Computed values

DFT (PBE) predicts that As substituting for C in zinc-blende GeC (F-43m) (1 in 16) (remark: doubtful) has a total spin magnetic moment of the cell of 0.343 μ_B and a largest local spin magnetic moment μ_spin of 0.003 μ_B. r2SCAN+rVV10 predicts that CoNiSi₂ (P2₁) (remark: doubtful: it includes the strain energy of another functional's geometry) has a ΔH_f of -0.5 eV atom⁻¹. PBE+D3(BJ) predicts that WTe2 (Pmn21) has a mean atomic volume of 25 A^3/atom. DFT (PBE) predicts that Mg₂TiSiO₆ (R3) has a mean atomic volume of 10 A^3/atom. DFT (PBEsol) predicts that F substituting for O (next to 1 Zr) in Pb2ZrTiO6 (P4mm) (1 in 24) (remark: doubtful) has a total spin magnetic moment of the cell of 0.006 μ_B and a largest local spin magnetic moment μ_spin of 0.012 μ_B. DFT (PBEsol) predicts that the (112̄0) facet of PtIr (R3̄m) (8.2 Å film) has a surface formation energy of 2.7 J m⁻². SCAN gives the (100) facet of CaMgH₄ (P2₁/m) (17.3 Å film) an ionisation energy of 6.2 eV. PBE+D4 gives the (112̄0) facet of calcium nitride bromide (Ca₂NBr) (R3̄m) (7.3 Å film) (remark: doubtful: it includes the strain energy of another functional's geometry) a surface formation energy of 0.9 J m⁻².